La<sub>2</sub>Te<sub>2</sub>S in Cmc2<sub>1</sub> by G0W0 from r2SCAN => offset of the lowest direct bandgap above the fundamental bandgap in one-shot GW before excitonic corrections 0.03 eV
BaLaMgRuO6 in I-4, (100) surface by r²SCAN => ionisation energy 5.52 eV
Ba<sub>5</sub>Y<sub>3</sub>S<sub>8</sub> in R-3m by r²SCAN => magnetic moment 0.00 Bohr magnetons per atom
antifluorite potassium monoxide by r²SCAN => ΔE (rutile) 73 meV/atom
(201)-oriented SrMn<sub>2</sub>F<sub>6</sub> surface in Pnma by r2SCAN+U => ionisation energy 5.35 eV
Sr4IrO6 in R-3c by r²SCAN => E<sub>form</sub> -2.50 eV per atom
PbCu<sub>2</sub>TeS<sub>2</sub> in Cmc2<sub>1</sub> by r²SCAN => magnetic moment 0.00 Bohr magnetons per atom
(001)-oriented LaAgNb<sub>2</sub>O<sub>7</sub> surface in I-4m2 by r²SCAN => ionisation energy 6.09 eV
Hf3SiO8 in P-43m, (110) surface by r²SCAN => surface energy per unit area 2.05 J/m2
Ni<sub>3</sub>Ga in Pm-3m by r²SCAN => density 9.21 g cm⁻³, energy above the convex hull of competing phases -23 meV/atom, energy of cohesion 4.48 eV per atom, total DOS at the Fermi energy 0.52 per eV per atom
Cs<sub>6</sub>OCl<sub>4</sub> in R-3c by HSE06 => calculated E<sub>g</sub> 3.24 eV
ilmenite FeTiO3 in R-3 by HSE06 => E<sub>form</sub> -2.57 eV per atom [experiment: formation enthalpy -1235 kJ/mol (trigonal, 298 K)]